DFT results

Within BEEF-vdW on rescaled rev-vdW-DF2 geometries, Ti in place of one Al atom 2.7 Å below the Al-terminated γ-TiAl(110) surface (indices of the four-atom cell) (remark: the same calculation in rev-vdW-DF2 missed its lab check on pure metals) is found to have a Ti-for-Al substitution energy vs. solid titanium and aluminum of 1.00 eV and an energy change on moving the impurity to this site from an equivalent site 5.5 Å below the surface of 0.05 eV.
Within scalar-relativistic Hartree-Fock, the magnesium–vanadium neutral-atom pair in isolation (zero of energy at infinitely separated atoms, lowest electronic state obtained) (remark: not checked against measurements) is found to have an interatomic potential at 1.6 Å of 8.350 eV, an interatomic potential at 1.8 Å of 4.800 eV, an interatomic potential at 2 Å of 2.862 eV, an interatomic potential at 2.2 Å of 1.751 eV, an interatomic potential at 2.4 Å of 1.103 eV and an interatomic potential at 2.6 Å of 0.735 eV.
Within LAK on r2SCAN geometries, an O atom (bonded to 2 Ga and 2 Zn at 1.85 to 2.13 Å) in amorphous 1:3:6 indium-gallium-zinc oxide (defect-free, melt-quenched sample 1) (remark: such values missed their lab check; a learned potential made the glass) is found to have a ¹⁷O QCC (C_Q) of -3.42 MHz.
the second intermediate in the aqueous cleavage of the Si-Si bond of SiH(GeH3)2-SiH3 (a cluster model of SiGe) by OH⁻ (3 further explicit waters, etchant at 1 mol/L, associative path; at this point: with the bond broken and a new group on the center) was studied in B3LYP-D4/C-PCM, where its internuclear distance of the scissile Si–Si bond to the leaving group equals 4.072 Å, its new Si–O bond length equals 1.669 Å and its entering group–reaction centre–leaving group bond angle equals 47 deg.
wurtzite GaN co-doped with Ca (25% of cation sites) and Ti (25% of cation sites) (zero pressure, one Ga24Ca12Ti12N48 SQS) was studied in GGA-PBEsol (remark: not checked against measurements), where its √(C_33^D/ρ) equals 6.60 km s⁻¹.
Within unimolecular rate theory on ωB97M-V//PBE0-D3(BJ), gaseous NiCp2 (p = 10 Pa, p(N2) = 100 Pa) (remark: this method missed its lab check on main-group rates; unsure, as CCSD(T) disagrees) is found to have a log10(k_max / s⁻¹) for total one-step unimolecular decomposition at 100 °C, with k_max an upper bound of -26.2, a log10(k_max / s⁻¹) for total one-step unimolecular decomposition at 200 °C, with k_max an upper bound of -16.3, a log10(k_max / s⁻¹) for total one-step unimolecular decomposition at 300 °C, with k_max an upper bound of -10.0, a log10(k_max / s⁻¹) for total one-step unimolecular decomposition at 400 °C, with k_max an upper bound of -5.5 and a conservative (lower-bound) decomposition temperature, total one-step unimolecular rate of 0.01 s⁻¹ of 505 °C.
Within rev-vdW-DF2//r2SCAN+rVV10, the reaction pyrrole → NC4H4* + H* (by N-H scission, opening one of the surface's Si-O bonds) on OH-terminated amorphous SiO2 (4.1 OH nm⁻²) (1.45 nm² surface unit cell) (remark: not checked against measurements; one patch of a glass that a learned potential made; the slab has a lower form) is found to have a reaction energy before product desorption, relative to the separated reactants of 0.09 eV.
L12 LaTl3 (r2SCAN-optimized geometry) was studied in PBEsol + Boltzmann transport with a constant mean free path (remark: not checked against measurements), where its transverse Lorentz-force magnetoresistance Δρ/ρ (mean over three axes, B × MFP = 100 T nm) equals 3.7 %, its transverse Lorentz-force magnetoresistance Δρ/ρ (mean over three axes, B × MFP = 1000 T nm) equals 62 %, its longitudinal orbital MR (three-axis average, field × mean free path = 100 T nm) equals 2.1 % and its longitudinal orbital MR (three-axis average, field × mean free path = 1000 T nm) equals 32 %.
Within rev-vdW-DF2//r2SCAN+rVV10, Ti(OMe)4 adsorbed on amorphous Al2O3 with 7.2 OH per nm² (coverage 0.90 per nm², intact) (remark: not checked against measurements; one small patch, and a learned potential made the glass; counts from the monomer, though the vapour can be largely dimers; the surface is metastable, as it has a lower form) is found to have an adsorption energy E_ads (negative = exothermic) of -1.67 eV.
Within HSE06, Na_i in cubic GaSb (remark: a lower state may be missing; this method missed its lab check) is found to have a most positive thermodynamically stable charge state of 1 e and a lowest stable defect charge state of 0.00 e.
an O vacancy holding two H in amorphous In-Ga-Zn oxide (In:Ga:Zn = 3:2:1) (Fermi level at the conduction band minimum, against ½O2 and ½H2) was studied in r²SCAN (remark: a learned potential made the glass; not checked against measurements), where its standard deviation of the formation energy over sites, charge state +2 equals 0.44 eV and its standard deviation of the formation energy over sites, charge state 0 equals 0.35 eV.
Within TASK, a near-interfacial (V_O + 2 H) defect in the a-Al2O3/bixbyite In2O3(001) heterostructure (depth into In2O3 (bixbyite) from interface 1: 7.3 Å) (remark: one site in one model; the passivant doesn't stay bonded at the defect; an unsure charge correction; the same calculation in HSE06 missed its lab check) is found to have a charge-transition level (+4/+2) above the valence band edge of bixbyite In2O3 of 1.51 eV.
Within ωB97M-V/SMD//B3LYP-D4, the aqueous cleavage of the Si-O bond of Si(SiH3)3-OH (a cluster model of silicon) by F⁻ (extra explicit waters: 3, etchant: 1 M, mechanism: associative) (remark: this method missed its lab check; the change with temperature is unreliable) is found to have a Gibbs free energy of activation ΔG‡ at 80 °C for the greatest climb from the reactants or any previously reached minimum of 91.0 kJ/mol and a log10 of the per-bond transition state theory rate in s⁻¹ at 80 °C in 1 M etchant of -0.6.
the gas-phase dissociation SnCl3(OtBu)⁻ → SnCl3 + OtBu⁻ was studied in ωB97M-V//ωB97X-D3(BJ) (remark: not checked against measurements), where its dissociation energy at 0 K equals 3.54 eV.
the loss of CO from CoCl(CO)2 to give CoCl(CO) in the gas phase was studied in B2GP-PLYP-D3(BJ)//ωB97X-D3(BJ) (remark: not checked against measurements), where its D_0 equals 0.89 eV.
Within collision theory for hard spheres 5 Å across, the gas-phase oxidative addition Ru(CO)4 + HI → RuHI(CO)4 (remark: not checked against measurements; no saddle was found, and the real rate may be far lower; may be far slower at low pressure) is found to have an upper limit to log₁₀ k at 100 °C (high-pressure limit, k in cm³ molecule⁻¹ s⁻¹) of -9.6, an upper limit to log₁₀ k at 200 °C (high-pressure limit, k in cm³ molecule⁻¹ s⁻¹) of -9.6, an upper limit to log₁₀ k at 300 °C (high-pressure limit, k in cm³ molecule⁻¹ s⁻¹) of -9.5 and an upper limit to log₁₀ k at 400 °C (high-pressure limit, k in cm³ molecule⁻¹ s⁻¹) of -9.5.
Cu(111) with adsorbed TaBr5 and no other surface species or termination layer (molecular adsorption, coverage 1.14 nm⁻²) was studied in rev-vdW-DF2, where its length of the shortest adsorbate-to-surface Ta-Cu bond equals 2.56 Å.
the reaction SiH3F* → SiH3* + F* on Ru(0001) was studied in RPBE//rev-vdW-DF2 (remark: it probably has a faster way to split; only an estimate, as no saddle converged; a reactant or product has no intact minimum), where its apparent activation energy relative to the gas-phase reactant equals -0.52 eV.
the aqueous reaction Si(OH)3-OH + NH3 (Si-O bond cleavage) (extra explicit waters: 3, etchant: 1 M, mechanism: associative) was studied in B3LYP-D4/C-PCM (remark: this method missed its lab check), where its increase in Gibbs energy at 25 °C across the pair of points setting the barrier in ωB97M-V equals 106.1 kJ/mol.
An O atom (bonded to 1 In, 1 Ga and 1 Zn; to 2 In, 1 Ga and 1 Zn without the defect; 1.54 Å from the defect) at interstitial H (charge +1; as a hydroxyl; nearest metals In at 2.3 Å, In at 2.6 Å, In at 2.7 Å, In at 2.7 Å and Ga at 3.0 Å) in amorphous 2:2:1 indium-gallium-zinc oxide was studied in r²SCAN (remark: not checked against measurements; a learned potential made the glass; includes a lasting rearrangement of the glass; without the cell's charged background, about 0.2 eV higher per unit of positive charge; with the core hole its sign may differ), where its O 1s binding energy shift in the initial-state approximation, relative to the O mean in the pristine film equals -0.04 eV and its initial-state O 1s core-level binding energy shift relative to the same atom in the defect-free structure equals 0.09 eV.
An In atom (bonded to 6 O; 3.40 Å from the defect) at interstitial H (charge -1; as H on metal; nearest metals In at 1.8 Å, In at 2.0 Å, In at 3.1 Å, In at 3.4 Å and In at 3.4 Å) in am-In2O3 was studied in LAK on r2SCAN geometries (remark: such values missed their lab check, which had only other elements; a learned potential made the glass; usually not the lowest form at this charge; includes a lasting rearrangement of the glass), where its ¹¹⁵In quadrupole coupling C_Q (eQV_zz/h) equals 74 MHz.
Within r2SCAN on r2SCAN+rVV10 geometries, a C atom (in C2H6Ga; bonded to 3 H and Ga; one of 2 alike) of reacted GaMe3 (split into C2H6Ga (on Ge) and CH3 (on Si)) on Si0.5Ge0.5(100)-(2×1) with the dangling bond of every dimer atom saturated by one H (0.82 nm⁻² coverage) (remark: one random arrangement of the alloy; other products may be lower) is found to have a ground-state q_Bader(C) of -0.44 e, a net Bader charge of the core-ionized carbon atom, core-hole charge included of -1.23 e and a change in adsorbate Bader electron population from the ground state to the core-hole state (overestimates electron transfer) of 0.33.
Within r2SCAN+rVV10, the reaction Mo(CO)6 → Mo(CO)5* + CO* at a full inhibitor layer of butyltrihydroxysilane (bound by Si(nBu)(OH)3 → SiC4H11O3* + ½ H2; 5.4 per nm²), less one molecule per cell, on clean W(110) surface (1.48 nm² surface unit cell) (remark: not checked against measurements; other bonds change too; the inhibitors move aside, over an unknown barrier; the reference layer relaxed to a lower form) is found to have a reaction energy before product desorption, relative to the separated reactants of 0.33 eV.
atomic fluorine adsorbed on Si-terminated TaSi2(10-12) was studied in detailed balance with unit sticking on r2SCAN+rVV10//rev-vdW-DF2 (remark: the same calculation in rev-vdW-DF2 missed its lab check on binding energies), where its lg(k_des/s⁻¹) at T = 200 °C equals -37.5, its lg(k_des/s⁻¹) at T = 300 °C equals -28.4 and its lg(k_des/s⁻¹) at T = 400 °C equals -22.0.